Relaxed structures from a DFT study of Sn on Nb's site at the 1/2⟨111⟩ screw dislocation in Nb (Im-3m)

They can include metastable forms and reference structures, such as a clean host or a free molecule. Learned potentials proposed many of the starting structures, and made any amorphous part.

The defect in the dipole's cell (Nb404Sn), relaxed in PBEsol with the first 222 atoms held:
405
Lattice="20.0833 -20.8592 1.4861 20.0833 20.8592 -1.4861 0 0 8.5031" pbc="T T T"
Nb 20.99 17.399 -1.175
Nb 11.526 10.426 -0.655
Nb 15.645 8.146 -0.403
Nb 15.648 12.7 -0.422
Nb 23.69 12.772 -0.394
Nb 19.711 10.424 -0.332
Nb 19.703 15.042 -0.294
Nb 15.62 3.591 -0.241
Nb 6.013 5.881 -0.106
Nb 19.572 19.676 -0.13
Nb 15.473 -1.025 0.122
Nb 10.142 3.651 0.221
Nb 10.147 8.156 0.206
Nb 4.822 -1.022 0.353
Nb 26.31 12.783 0.428
Nb 14.277 5.873 0.534
Nb 14.278 10.423 0.451
Nb 11.457 -8.085 0.644
Nb 11.462 -3.385 0.558
Nb 18.362 8.129 0.621
Nb 18.365 12.718 0.604
Nb 22.359 15.099 0.624
Nb 8.775 1.329 0.714
Nb 4.669 3.598 0.686
Nb 18.322 17.317 0.713
Nb 7.535 -5.726 0.917
Nb 14.212 1.311 0.86
Nb 8.76 5.883 1.038
Nb 18.024 -5.757 1.225
Nb 3.562 -3.392 1.203
Nb 7.447 -1.036 1.178
Nb 18.022 -15.104 1.255
Nb 22.016 -12.722 1.275
Nb 18.009 -10.43 1.293
Nb 14.088 -3.372 1.294
Nb 12.903 8.155 1.34
Nb 26.103 -10.428 1.428
Nb 14.072 -8.076 1.438
Nb 3.401 1.272 1.47
Nb 12.898 3.611 1.486
Nb 17.011 10.423 1.508
Nb 24.991 15.132 1.475
Nb 17.003 5.857 1.586
Nb 21.047 12.747 1.558
Nb 17.01 14.989 1.551
Nb 10.148 -5.739 1.67
Nb 10.145 -1.034 1.655
Nb 20.99 17.399 1.659
Nb 7.389 3.617 1.793
Nb 20.809 -19.681 2.008
Nb 6.207 -3.37 2.03
Nb 16.736 -3.391 2.119
Nb 12.847 -1.041 2.131
Nb 20.678 -15.047 2.173
Nb 20.67 -10.429 2.211
Nb 11.53 5.879 2.225
Nb 11.526 10.426 2.18
Nb 16.691 -12.777 2.273
Nb 24.733 -12.705 2.3
Nb 16.692 -8.084 2.259
Nb 2.158 -1.094 2.29
Nb 12.761 -5.727 2.421
Nb 6.077 1.315 2.434
Nb 15.645 8.146 2.431
Nb 15.648 12.7 2.413
Nb 23.69 12.772 2.44
Nb 28.855 -10.43 2.534
Nb 19.711 10.424 2.502
Nb 19.703 15.042 2.541
Nb 11.511 1.324 2.578
Nb 15.62 3.591 2.593
Nb 8.84 -8.084 2.707
Nb 6.013 5.881 2.729
Nb 19.572 19.676 2.705
Nb 8.831 -3.384 2.768
Nb 15.473 -1.025 2.956
Nb 10.147 8.156 3.04
Nb 19.392 -17.403 3.054
Nb 19.336 -8.107 3.14
Nb 10.142 3.651 3.055
Nb 23.371 -14.994 3.162
Nb 19.334 -12.752 3.156
Nb 23.37 -10.428 3.205
Nb 15.388 -5.726 3.211
Nb 4.822 -1.022 3.187
Nb 15.38 -10.431 3.275
Nb 14.278 10.423 3.285
Nb 26.31 12.783 3.262
Nb 27.473 -12.699 3.39
Nb 11.462 -3.385 3.392
Nb 14.277 5.873 3.369
Nb 18.365 12.718 3.439
Nb 11.457 -8.085 3.478
Nb 8.775 1.329 3.548
Nb 4.669 3.598 3.52
Nb 18.362 8.129 3.456
Nb 22.359 15.099 3.459
Nb 18.322 17.317 3.547
Nb 14.212 1.311 3.694
Nb 7.535 -5.726 3.752
Nb 8.76 5.883 3.872
Nb 22.059 -17.322 4
Nb 3.562 -3.392 4.038
Nb 7.447 -1.036 4.012
Nb 18.022 -15.104 4.089
Nb 22.016 -12.722 4.109
Nb 18.009 -10.43 4.128
Nb 18.024 -5.757 4.059
Nb 14.088 -3.372 4.128
Nb 12.903 8.155 4.175
Nb 26.103 -10.428 4.262
Nb 14.072 -8.076 4.272
Nb 3.401 1.272 4.305
Nb 12.898 3.611 4.321
Nb 17.011 10.423 4.342
Nb 24.991 15.132 4.309
Nb 17.003 5.857 4.421
Nb 21.047 12.747 4.392
Nb 17.01 14.989 4.386
Nb 10.148 -5.739 4.504
Nb 10.145 -1.034 4.489
Nb 20.99 17.399 4.494
Nb 7.389 3.617 4.627
Nb 20.809 -19.681 4.843
Nb 6.207 -3.37 4.864
Nb 20.678 -15.047 5.007
Nb 20.67 -10.429 5.046
Nb 16.736 -3.391 4.953
Nb 12.847 -1.041 4.966
Nb 11.526 10.426 5.014
Nb 16.691 -12.777 5.107
Nb 24.733 -12.705 5.135
Nb 16.692 -8.084 5.093
Nb 2.158 -1.094 5.124
Nb 11.53 5.879 5.059
Nb 15.648 12.7 5.247
Nb 12.761 -5.727 5.255
Nb 6.077 1.315 5.268
Nb 15.645 8.146 5.265
Nb 19.711 10.424 5.336
Nb 23.69 12.772 5.275
Nb 28.855 -10.43 5.368
Nb 11.511 1.324 5.412
Nb 15.62 3.591 5.428
Nb 19.703 15.042 5.375
Nb 8.84 -8.084 5.541
Nb 19.572 19.676 5.539
Nb 8.831 -3.384 5.602
Nb 6.013 5.881 5.563
Nb 15.473 -1.025 5.79
Nb 19.392 -17.404 5.888
Nb 10.142 3.651 5.89
Nb 10.147 8.156 5.874
Nb 23.371 -14.994 5.996
Nb 19.334 -12.752 5.99
Nb 23.37 -10.427 6.039
Nb 19.336 -8.107 5.975
Nb 15.388 -5.726 6.045
Nb 4.822 -1.022 6.022
Nb 15.38 -10.431 6.11
Nb 14.278 10.423 6.12
Nb 26.31 12.783 6.096
Nb 27.473 -12.699 6.225
Nb 11.462 -3.385 6.226
Nb 14.277 5.873 6.203
Nb 11.457 -8.085 6.313
Nb 18.362 8.129 6.29
Nb 18.365 12.718 6.273
Nb 22.359 15.099 6.293
Nb 8.775 1.329 6.382
Nb 4.669 3.598 6.355
Nb 18.322 17.317 6.382
Nb 14.212 1.311 6.529
Nb 7.535 -5.726 6.586
Nb 8.76 5.883 6.706
Nb 22.059 -17.322 6.834
Nb 7.447 -1.036 6.847
Nb 18.022 -15.104 6.923
Nb 22.016 -12.722 6.943
Nb 18.024 -5.757 6.894
Nb 3.562 -3.392 6.872
Nb 18.009 -10.43 6.962
Nb 14.088 -3.372 6.962
Nb 12.903 8.155 7.009
Nb 26.103 -10.428 7.097
Nb 14.072 -8.075 7.106
Nb 3.401 1.272 7.139
Nb 24.991 15.132 7.143
Nb 12.898 3.611 7.155
Nb 17.011 10.423 7.177
Nb 21.047 12.747 7.226
Nb 17.01 14.989 7.22
Nb 10.148 -5.739 7.339
Nb 10.145 -1.034 7.324
Nb 17.003 5.857 7.255
Nb 7.389 3.617 7.461
Nb 20.809 -19.681 7.677
Nb 6.207 -3.37 7.699
Nb 20.678 -15.047 7.841
Nb 16.736 -3.391 7.787
Nb 12.847 -1.041 7.8
Nb 16.691 -12.777 7.942
Nb 20.67 -10.429 7.88
Nb 16.692 -8.084 7.927
Nb 11.53 5.879 7.894
Nb 24.733 -12.705 7.969
Nb 2.158 -1.094 7.958
Nb 12.761 -5.727 8.089
Nb 6.077 1.315 8.103
Nb 28.855 -10.43 8.202
Nb 11.511 1.324 8.247
Nb 8.84 -8.084 8.375
Nb 8.831 -3.384 8.437
Nb 19.392 -17.403 8.723
Nb 23.371 -14.994 8.831
Nb 19.334 -12.752 8.824
Nb 19.336 -8.107 8.809
Nb 15.38 -10.431 8.944
Nb 23.37 -10.427 8.874
Nb 15.388 -5.726 8.88
Nb 27.473 -12.699 9.059
Nb 22.059 -17.322 9.669
Nb 27.621 10.427 -0.59
Nb 23.686 8.095 -0.388
Nb 19.688 5.814 -0.263
Nb 23.599 3.416 -0.243
Nb 34.174 3.369 -0.162
Nb 19.555 1.174 -0.06
Nb 30.267 1.005 0.128
Nb 30.207 5.696 0.196
Nb 27.499 -3.602 0.421
Nb 36.986 -1.275 0.406
Nb 26.313 8.08 0.444
Nb 26.185 3.475 0.623
Nb 22.373 10.43 0.587
Nb 32.962 1.026 0.704
Nb 36.822 3.391 0.673
Nb 22.338 5.765 0.65
Nb 18.306 3.533 0.765
Nb 31.622 -5.895 0.852
Nb 22.232 1.09 0.857
Nb 18.134 -1.1 1.016
Nb 32.832 5.71 0.952
Nb 22.073 -3.531 1.111
Nb 26.202 -1.317 1.076
Nb 35.723 -3.608 1.193
Nb 31.632 -1.319 1.171
Nb 28.925 8.068 1.231
Nb 22.022 -8.131 1.26
Nb 26.106 -5.865 1.347
Nb 28.886 3.323 1.285
Nb 12.908 12.693 1.322
Nb 14.066 -12.791 1.449
Nb 25.006 10.429 1.437
Nb 35.562 1.022 1.52
Nb 24.964 5.774 1.526
Nb 21.041 8.109 1.571
Nb 10.15 -10.438 1.68
Nb 30.232 -8.166 1.676
Nb 30.258 -3.669 1.659
Nb 24.894 1.05 1.738
Nb 20.967 3.458 1.703
Nb 16.888 1.266 1.823
Nb 20.809 -1.189 1.937
Nb 31.533 3.366 1.919
Nb 34.372 -5.889 1.986
Nb 31.536 8.065 2.001
Nb 20.689 -5.812 2.141
Nb 24.764 -3.59 2.138
Nb 27.623 10.428 2.245
Nb 24.737 -8.145 2.284
Nb 28.941 -1.42 2.28
Nb 34.322 -1.327 2.28
Nb 27.616 5.701 2.29
Nb 38.228 1.091 2.422
Nb 12.763 -10.436 2.47
Nb 28.852 -5.891 2.499
Nb 23.689 8.085 2.456
Nb 27.558 0.996 2.584
Nb 23.626 3.395 2.596
Nb 19.689 5.813 2.573
Nb 34.176 3.368 2.675
Nb 19.566 1.171 2.764
Nb 33.006 -3.631 2.922
Nb 23.504 -1.255 2.875
Nb 19.398 -3.462 3.005
Nb 30.276 1.011 2.968
Nb 30.225 5.718 3.032
Nb 23.383 -5.854 3.13
Nb 15.386 -15.137 3.235
Nb 36.991 -1.275 3.241
Nb 27.491 -3.619 3.257
Nb 26.32 8.079 3.285
Nb 27.475 -8.162 3.377
Nb 26.28 3.359 3.434
Nb 22.372 10.431 3.42
Nb 32.944 1.023 3.529
Nb 36.825 3.392 3.507
Nb 22.345 5.758 3.492
Nb 18.309 3.532 3.598
Nb 31.625 -5.899 3.686
Nb 22.23 1.086 3.688
Nb 18.139 -1.098 3.849
Nb 32.837 5.713 3.79
Nb 26.19 -1.301 3.89
Nb 35.719 -3.607 4.027
Nb 22.077 -3.528 3.951
Nb 31.645 -1.351 4.012
Nb 22.02 -8.133 4.095
Nb 28.916 3.355 4.117
Nb 28.923 8.065 4.065
Nb 26.108 -5.866 4.185
Nb 12.908 12.69 4.159
Nb 14.066 -12.792 4.282
Nb 24.99 5.735 4.338
Nb 25.006 10.429 4.273
Nb 35.57 1.021 4.351
Nb 21.043 8.11 4.405
Nb 10.152 -10.439 4.514
Nb 30.233 -8.166 4.511
Nb 30.253 -3.661 4.499
Nb 20.975 3.463 4.531
Nb 24.908 1.037 4.57
Nb 16.886 1.266 4.655
Nb 34.374 -5.896 4.821
Nb 20.81 -1.197 4.766
Nb 31.553 3.377 4.754
Nb 31.537 8.073 4.838
Nb 20.689 -5.812 4.976
Nb 24.774 -3.579 4.964
Nb 24.737 -8.143 5.121
Nb 28.91 -1.359 5.074
Nb 34.32 -1.326 5.115
Nb 27.611 5.702 5.137
Nb 27.622 10.425 5.077
Nb 12.764 -10.434 5.303
Nb 28.85 -5.886 5.331
Nb 38.225 1.09 5.258
Nb 23.692 8.086 5.289
Nb 27.58 1.035 5.402
Nb 23.629 3.401 5.42
Nb 19.69 5.814 5.404
Nb 34.181 3.369 5.506
Nb 19.564 1.176 5.598
Nb 23.507 -1.26 5.722
Nb 33.009 -3.633 5.758
Nb 19.396 -3.464 5.838
Nb 30.347 1.014 5.763
Nb 30.231 5.732 5.858
Nb 23.389 -5.848 5.967
Nb 15.391 -15.134 6.069
Nb 27.489 -3.593 6.09
Nb 36.985 -1.277 6.075
Nb 26.312 8.076 6.115
Nb 27.477 -8.156 6.211
Nb 26.261 3.369 6.266
Nb 36.824 3.393 6.342
Nb 22.344 5.77 6.319
Nb 22.373 10.429 6.254
Nb 32.954 1.023 6.367
Nb 18.308 3.534 6.433
Nb 31.62 -5.892 6.516
Nb 22.178 1.092 6.499
Nb 32.837 5.714 6.627
Nb 26.2 -1.253 6.72
Nb 18.14 -1.099 6.684
Nb 22.077 -3.532 6.784
Nb 22.022 -8.131 6.929
Nb 35.723 -3.61 6.862
Nb 31.613 -1.357 6.856
Nb 28.939 3.353 6.933
Nb 28.923 8.07 6.905
Nb 26.108 -5.858 7.022
Nb 12.909 12.69 6.992
Nb 14.067 -12.791 7.118
Nb 25.005 10.434 7.106
Nb 35.566 1.021 7.183
Nb 24.987 5.729 7.171
Nb 21.04 8.111 7.238
Nb 30.232 -8.164 7.345
Nb 30.26 -3.676 7.324
Nb 10.151 -10.438 7.35
Nb 24.754 1.068 7.377
Nb 20.966 3.466 7.372
Nb 16.889 1.265 7.489
Nb 20.804 -1.192 7.608
Nb 31.547 3.363 7.587
Nb 34.371 -5.891 7.656
Nb 31.536 8.069 7.676
Nb 20.689 -5.811 7.81
Nb 24.782 -3.547 7.8
Nb 28.905 -1.343 7.917
Nb 34.316 -1.327 7.948
Nb 24.737 -8.144 7.954
Nb 27.602 5.717 7.965
Nb 12.764 -10.435 8.138
Nb 38.228 1.09 8.092
Nb 28.848 -5.884 8.168
Sn 27.43 1.099 8.246
Nb 33.005 -3.628 8.593
Nb 23.485 -1.251 8.552
Nb 19.396 -3.462 8.674
Nb 23.385 -5.85 8.794
Nb 15.389 -15.134 8.905
Nb 27.475 -8.159 9.044

The defect in the dipole's cell (Nb404Sn), relaxed in PBEsol with the first 222 atoms held:
405
Lattice="20.0833 -20.8592 1.4861 20.0833 20.8592 -1.4861 0 0 8.5031" pbc="T T T"
Nb 34.175 3.365 -0.151
Nb 6.013 5.881 -0.106
Nb 15.473 -1.025 0.122
Nb 30.237 1.029 0.224
Nb 10.142 3.651 0.221
Nb 30.234 5.734 0.209
Nb 27.484 -3.616 0.392
Nb 11.457 -8.085 0.644
Nb 11.462 -3.385 0.558
Nb 32.935 1.031 0.701
Nb 8.775 1.329 0.714
Nb 36.821 3.387 0.676
Nb 4.669 3.598 0.686
Nb 26.17 -1.316 1.019
Nb 18.139 -1.093 1.017
Nb 32.847 5.721 0.962
Nb 8.76 5.883 1.038
Nb 22.065 -3.538 1.114
Nb 18.024 -5.757 1.225
Nb 31.607 -1.334 1.165
Nb 7.447 -1.036 1.178
Nb 18.022 -15.104 1.255
Nb 22.016 -12.722 1.275
Nb 18.009 -10.43 1.293
Nb 22.019 -8.134 1.258
Nb 26.105 -5.878 1.344
Nb 14.088 -3.372 1.294
Nb 28.92 3.38 1.321
Nb 26.103 -10.428 1.428
Nb 14.072 -8.076 1.438
Nb 14.071 -12.788 1.451
Nb 35.56 1.017 1.526
Nb 3.401 1.272 1.47
Nb 10.148 -5.739 1.67
Nb 30.24 -3.655 1.658
Nb 10.145 -1.034 1.655
Nb 7.389 3.617 1.793
Nb 20.811 -1.182 1.946
Nb 31.551 3.379 1.945
Nb 20.809 -19.681 2.008
Nb 31.542 8.079 2.007
Nb 20.682 -5.812 2.14
Nb 24.762 -3.595 2.12
Nb 16.736 -3.391 2.119
Nb 28.871 -1.329 2.136
Nb 12.847 -1.041 2.131
Nb 20.678 -15.047 2.173
Nb 20.67 -10.429 2.211
Nb 16.691 -12.777 2.273
Nb 24.733 -12.705 2.3
Nb 24.736 -8.151 2.282
Nb 16.692 -8.084 2.259
Nb 12.761 -5.727 2.421
Nb 38.224 1.089 2.424
Nb 6.077 1.315 2.434
Nb 12.764 -10.432 2.472
Nb 28.852 -5.884 2.488
Nb 27.535 1.036 2.581
Nb 11.511 1.324 2.578
Nb 34.175 3.365 2.683
Nb 6.013 5.881 2.729
Nb 8.831 -3.384 2.768
Nb 23.49 -1.273 2.89
Nb 19.394 -3.457 3.008
Nb 15.473 -1.025 2.956
Nb 30.234 5.734 3.043
Nb 19.392 -17.403 3.054
Nb 19.336 -8.107 3.14
Nb 23.378 -5.862 3.127
Nb 30.237 1.029 3.058
Nb 10.142 3.651 3.055
Nb 15.39 -15.137 3.239
Nb 23.371 -14.994 3.162
Nb 19.334 -12.752 3.156
Nb 23.37 -10.428 3.205
Nb 15.388 -5.726 3.211
Nb 27.484 -3.616 3.227
Nb 15.38 -10.431 3.275
Nb 27.473 -12.699 3.39
Nb 27.478 -8.159 3.373
Nb 11.462 -3.385 3.392
Nb 11.457 -8.085 3.478
Nb 32.935 1.031 3.535
Nb 8.775 1.329 3.548
Nb 36.821 3.387 3.51
Nb 4.669 3.598 3.52
Nb 32.847 5.721 3.796
Nb 22.065 -3.538 3.949
Nb 26.17 -1.316 3.853
Nb 18.139 -1.093 3.851
Nb 8.76 5.883 3.872
Nb 22.059 -17.322 4
Nb 31.607 -1.334 3.999
Nb 7.447 -1.036 4.012
Nb 18.022 -15.104 4.089
Nb 22.016 -12.722 4.109
Nb 18.009 -10.43 4.128
Nb 22.019 -8.134 4.092
Nb 18.024 -5.757 4.059
Nb 14.088 -3.372 4.128
Nb 26.105 -5.878 4.179
Nb 28.92 3.38 4.155
Nb 14.071 -12.788 4.286
Nb 26.103 -10.428 4.262
Nb 14.072 -8.076 4.272
Nb 3.401 1.272 4.305
Nb 35.56 1.017 4.36
Nb 10.148 -5.739 4.504
Nb 30.24 -3.655 4.492
Nb 10.145 -1.034 4.489
Nb 7.389 3.617 4.627
Nb 20.809 -19.681 4.843
Nb 20.811 -1.182 4.78
Nb 31.551 3.379 4.78
Nb 31.542 8.079 4.841
Nb 20.678 -15.047 5.007
Nb 20.67 -10.429 5.046
Nb 20.682 -5.812 4.975
Nb 24.762 -3.596 4.954
Nb 16.736 -3.391 4.953
Nb 28.871 -1.329 4.97
Nb 12.847 -1.041 4.966
Nb 16.691 -12.777 5.107
Nb 24.733 -12.705 5.135
Nb 24.736 -8.151 5.116
Nb 16.692 -8.084 5.093
Nb 12.764 -10.432 5.306
Nb 28.852 -5.884 5.322
Nb 12.761 -5.727 5.255
Nb 38.224 1.089 5.258
Nb 6.077 1.315 5.268
Nb 27.535 1.036 5.416
Nb 11.511 1.324 5.412
Nb 34.175 3.365 5.518
Nb 8.831 -3.384 5.602
Nb 6.013 5.881 5.563
Nb 23.49 -1.273 5.725
Nb 19.394 -3.457 5.843
Nb 15.473 -1.025 5.79
Nb 19.392 -17.404 5.888
Nb 30.237 1.029 5.892
Nb 10.142 3.651 5.89
Nb 30.234 5.734 5.878
Nb 23.371 -14.994 5.996
Nb 19.334 -12.752 5.99
Nb 23.37 -10.427 6.039
Nb 19.336 -8.107 5.975
Nb 23.378 -5.862 5.961
Nb 15.388 -5.726 6.045
Nb 15.39 -15.137 6.073
Nb 15.38 -10.431 6.11
Nb 27.484 -3.616 6.061
Nb 27.473 -12.699 6.225
Nb 27.478 -8.159 6.207
Nb 11.462 -3.385 6.226
Nb 11.457 -8.085 6.313
Nb 36.821 3.387 6.344
Nb 32.935 1.031 6.37
Nb 8.775 1.329 6.382
Nb 4.669 3.598 6.355
Nb 32.847 5.721 6.63
Nb 26.17 -1.316 6.688
Nb 18.139 -1.093 6.686
Nb 8.76 5.883 6.706
Nb 22.059 -17.322 6.834
Nb 22.065 -3.538 6.783
Nb 31.607 -1.334 6.833
Nb 7.447 -1.036 6.847
Nb 18.022 -15.104 6.923
Nb 22.016 -12.722 6.943
Nb 22.019 -8.134 6.926
Nb 18.024 -5.757 6.894
Nb 18.009 -10.43 6.962
Nb 26.105 -5.878 7.013
Nb 14.088 -3.372 6.962
Nb 28.92 3.38 6.99
Nb 14.071 -12.788 7.12
Nb 26.103 -10.428 7.097
Nb 14.072 -8.075 7.106
Nb 3.401 1.272 7.139
Nb 35.56 1.017 7.195
Nb 10.148 -5.739 7.339
Nb 30.24 -3.655 7.327
Nb 10.145 -1.034 7.324
Nb 7.389 3.617 7.461
Nb 20.811 -1.182 7.614
Nb 31.551 3.379 7.614
Nb 20.809 -19.681 7.677
Nb 31.542 8.079 7.675
Nb 20.678 -15.047 7.841
Nb 20.682 -5.812 7.809
Nb 24.762 -3.595 7.789
Nb 16.736 -3.391 7.787
Nb 28.871 -1.329 7.804
Nb 12.847 -1.041 7.8
Nb 16.691 -12.777 7.942
Nb 20.67 -10.429 7.88
Nb 16.692 -8.084 7.927
Nb 24.733 -12.705 7.969
Nb 24.736 -8.151 7.951
Nb 12.764 -10.432 8.14
Nb 12.761 -5.727 8.089
Nb 38.224 1.089 8.092
Nb 6.077 1.315 8.103
Nb 28.852 -5.884 8.157
Nb 11.511 1.324 8.247
Nb 27.535 1.036 8.25
Nb 8.831 -3.384 8.437
Nb 23.49 -1.273 8.559
Nb 19.392 -17.403 8.723
Nb 19.394 -3.457 8.677
Nb 23.371 -14.994 8.831
Nb 19.334 -12.752 8.824
Nb 19.336 -8.107 8.809
Nb 23.378 -5.862 8.795
Nb 15.39 -15.137 8.907
Nb 15.38 -10.431 8.944
Nb 23.37 -10.427 8.874
Nb 15.388 -5.726 8.88
Nb 27.478 -8.159 9.042
Nb 27.473 -12.699 9.059
Nb 22.059 -17.322 9.669
Nb 20.985 17.401 -1.181
Nb 11.527 10.426 -0.655
Nb 27.616 10.428 -0.59
Nb 15.654 8.148 -0.397
Nb 23.681 8.085 -0.375
Nb 19.712 10.422 -0.374
Nb 15.657 12.7 -0.414
Nb 23.682 12.765 -0.39
Nb 19.693 5.814 -0.259
Nb 19.698 15.036 -0.29
Nb 23.646 3.387 -0.241
Nb 15.62 3.592 -0.24
Nb 19.571 1.176 -0.07
Nb 19.574 19.678 -0.132
Nb 10.148 8.155 0.206
Nb 36.98 -1.274 0.408
Nb 4.824 -1.02 0.352
Nb 26.311 8.07 0.441
Nb 14.249 10.424 0.435
Nb 26.31 12.784 0.428
Nb 14.274 5.872 0.535
Nb 26.295 3.367 0.585
Nb 22.373 5.718 0.639
Nb 18.37 8.141 0.633
Nb 22.358 10.425 0.593
Nb 18.373 12.709 0.616
Nb 22.375 15.132 0.609
Nb 18.322 17.323 0.712
Nb 31.62 -5.887 0.841
Nb 18.315 3.529 0.763
Nb 7.536 -5.725 0.917
Nb 22.243 1.086 0.862
Nb 14.211 1.31 0.859
Nb 35.714 -3.603 1.195
Nb 3.562 -3.392 1.202
Nb 28.926 8.079 1.235
Nb 12.901 8.152 1.341
Nb 12.906 12.697 1.324
Nb 24.991 10.426 1.441
Nb 12.895 3.61 1.486
Nb 24.997 5.722 1.504
Nb 21.079 8.043 1.548
Nb 16.946 10.425 1.485
Nb 21.08 12.804 1.531
Nb 24.995 15.132 1.476
Nb 17.006 5.866 1.586
Nb 17.012 14.984 1.553
Nb 10.15 -10.432 1.683
Nb 30.235 -8.159 1.675
Nb 20.986 3.448 1.704
Nb 20.989 17.404 1.658
Nb 24.909 1.02 1.756
Nb 16.89 1.265 1.822
Nb 34.365 -5.882 1.987
Nb 6.208 -3.371 2.03
Nb 11.528 5.88 2.225
Nb 11.525 10.425 2.184
Nb 27.622 10.428 2.234
Nb 34.305 -1.32 2.278
Nb 2.16 -1.092 2.29
Nb 27.622 5.721 2.293
Nb 15.638 8.144 2.43
Nb 15.641 12.704 2.412
Nb 23.691 12.774 2.437
Nb 28.855 -10.431 2.533
Nb 23.691 8.076 2.452
Sn 19.693 10.425 2.487
Nb 19.699 15.052 2.539
Nb 23.646 3.385 2.599
Nb 15.617 3.586 2.585
Nb 19.697 5.798 2.572
Nb 8.842 -8.083 2.707
Nb 19.574 19.679 2.704
Nb 19.571 1.175 2.766
Nb 32.991 -3.62 2.92
Nb 10.145 8.155 3.04
Nb 36.98 -1.273 3.242
Nb 4.824 -1.022 3.186
Nb 26.314 8.068 3.274
Nb 14.289 10.424 3.284
Nb 26.314 12.786 3.261
Nb 26.295 3.367 3.42
Nb 14.273 5.87 3.368
Nb 22.439 10.425 3.442
Nb 22.352 5.76 3.484
Nb 18.328 8.06 3.478
Nb 18.326 12.791 3.462
Nb 22.353 15.089 3.456
Nb 18.323 17.325 3.544
Nb 18.317 3.526 3.595
Nb 31.62 -5.887 3.676
Nb 22.243 1.087 3.696
Nb 14.211 1.31 3.696
Nb 7.536 -5.726 3.752
Nb 35.71 -3.597 4.02
Nb 3.564 -3.391 4.043
Nb 28.928 8.079 4.07
Nb 12.901 8.154 4.173
Nb 12.904 12.696 4.157
Nb 12.896 3.609 4.321
Nb 24.995 5.721 4.336
Nb 17.027 10.425 4.329
Nb 25.04 10.426 4.285
Nb 24.993 15.132 4.308
Nb 16.981 5.823 4.438
Nb 21.038 8.111 4.391
Nb 21.037 12.737 4.376
Nb 16.987 15.026 4.404
Nb 10.151 -10.432 4.519
Nb 30.232 -8.16 4.508
Nb 20.987 3.449 4.538
Nb 20.991 17.403 4.491
Nb 24.908 1.021 4.591
Nb 16.892 1.267 4.657
Nb 34.363 -5.883 4.819
Nb 6.209 -3.37 4.864
Nb 11.528 10.426 5.013
Nb 34.304 -1.319 5.115
Nb 2.159 -1.092 5.123
Nb 27.622 5.723 5.128
Nb 11.529 5.879 5.061
Nb 27.618 10.428 5.077
Nb 15.652 12.695 5.242
Nb 23.682 8.083 5.282
Nb 15.65 8.152 5.257
Nb 23.681 12.768 5.268
Nb 28.855 -10.43 5.369
Nb 23.645 3.388 5.428
Nb 15.619 3.589 5.426
Nb 19.698 5.813 5.398
Nb 19.707 10.426 5.356
Nb 19.702 15.037 5.366
Nb 8.844 -8.083 5.541
Nb 19.574 19.679 5.539
Nb 19.571 1.175 5.602
Nb 32.991 -3.62 5.755
Nb 10.147 8.156 5.874
Nb 4.823 -1.023 6.021
Nb 36.982 -1.274 6.077
Nb 26.309 8.067 6.115
Nb 14.275 10.424 6.12
Nb 26.31 12.788 6.101
Nb 14.271 5.876 6.206
Nb 26.294 3.367 6.254
Nb 22.359 5.746 6.321
Nb 18.364 8.132 6.301
Nb 22.366 10.424 6.262
Nb 18.366 12.717 6.285
Nb 22.361 15.105 6.292
Nb 18.319 3.533 6.434
Nb 18.325 17.319 6.384
Nb 31.62 -5.886 6.512
Nb 22.244 1.087 6.53
Nb 14.21 1.308 6.53
Nb 7.536 -5.727 6.587
Nb 35.713 -3.6 6.861
Nb 3.562 -3.393 6.871
Nb 28.927 8.081 6.904
Nb 12.906 8.153 7.006
Nb 12.911 12.697 6.989
Nb 25.009 10.426 7.106
Nb 24.992 15.127 7.139
Nb 12.897 3.61 7.156
Nb 24.993 5.727 7.167
Nb 21.043 8.104 7.223
Nb 17.016 10.424 7.16
Nb 21.044 12.745 7.208
Nb 17.005 14.996 7.222
Nb 30.234 -8.161 7.342
Nb 16.998 5.853 7.255
Nb 10.156 -10.432 7.352
Nb 24.91 1.018 7.425
Nb 20.982 3.45 7.368
Nb 16.89 1.267 7.491
Nb 34.363 -5.887 7.658
Nb 6.208 -3.37 7.699
Nb 34.303 -1.317 7.949
Nb 11.529 5.879 7.893
Nb 2.16 -1.092 7.957
Nb 27.621 5.721 7.961
Nb 28.853 -10.431 8.202
Nb 8.842 -8.084 8.376
Nb 32.993 -3.62 8.59
